Calculated properties

MnPt₇ (R3̄m) by DFT (PBEsol) (remark: doubtful) => electronic density of states near the Fermi level (within about 0.4 eV) 1.050 states/eV per atom
MgIrSn2 (Cmcm) by DFT (r2SCAN) => lattice constant a 4.089 angstrom, cell parameter along the b axis 9.838 angstrom, cell length c 8.117 angstrom, crystal density 9.235 g/cc, average nearest-neighbor distance 2.750 angstrom